r2SCAN gives Mg4Pt2PdCu in R-3m a formation energy of -0.68 eV per atom. HSE06 predicts that pyrite PtN2 has an electron effective mass of 0.65 electron masses. HSE06 predicts that ilmenite ZnSnO3 (-2% uniaxial strain along [0001]) has a mean transverse strain of 0.428 %. PET-OMat-S (machine-learned potential) predicts that tetragonal Mo2V2FeCoGa2 in P-4m2, #115 has a lowest optical phonon at the zone centre (negative if imaginary) of 90.27 cm⁻¹.